DFT results

Q: What does mTASK give for the (001) surface of KCl3 (P-1) (7.6 Å film)?
A: The electron affinity is 3.77 eV.

Task: estimate the GGA-PBEsol result for the (100) surface of MgZnO2 (P4/nmm) (6.0 Å film).
Answer: electron affinity 3.93 eV

Q: What does GGA-PBEsol give for a (11$\bar{2}$0) slab of FrKCl$_{2}$ (R$\bar{3}$m, #166) (7.0-Å-thick slab)?
A: The electron affinity is 1.58 eV.

Task: estimate the HSE result for a (10$\bar{1}$0) slab of Pb$_{2}$Sn$_{2}$SeTe$_{3}$ (R$\bar{3}$m, #166) (5.1-Å-thick slab).
Answer: electron affinity 3.98 eV

Task: estimate the WC result for a (010) slab of Ge$_{4}$S$_{2}$SeTe (P2$_{1}$/m, #11) (3.9-Å-thick slab).
Answer: electron affinity 4.01 eV

Task: estimate the r²SCAN+D4 result for a (010) slab of LaO$_{2}$ (Amm2, #38) (7.4-Å-thick slab).
Answer: electron affinity 1.93 eV

Task: estimate the r²SCAN+D3(BJ) result for a two-dimensional crystal of AsSeCl (P2$_{1}$/m, #11) (1 ML).
Answer: electron affinity 4.90 eV

Task: estimate the GGA-PBEsol result for a (010) slab of Cd$_{3}$Se$_{2}$Te (Imm2, #44) (13.2-Å-thick slab).
Answer: electron affinity 4.41 eV